Computed values

orthorhombic Rh$_2$AgZn$_3$ intermetallic (space group Cmmm, #65), neutral silver antisite on the zinc site (Ag$_\text{Zn}$) (14-fold site), relative to the pure elements, supercell of 24 atoms | r2SCAN | energy of formation: 1.3 eV